{"formula": "ScGaN2", "sg": "P3m1", "case": "+5.4% shear strain between [11-20] and [0001]", "xc": "PBEsol", "mean distance to the closest neighbouring atom [Å]": 1.990, "shortest center-to-vertex distance in the N coordination polyhedron [Å]": 1.943, "longest N bond length in the first coordination shell [Å]": 2.125}
{"formula": "ordered CuCl0.25I0.75", "sg": "Cm", "case": "+5.4% shear, axes [001] and [010]", "xc": "PBEsol", "mean distance to the closest neighbouring atom [Å]": 2.444, "shortest center-to-vertex distance in the Cl coordination polyhedron [Å]": 2.328, "longest Cl bond length in the first coordination shell [Å]": 2.422}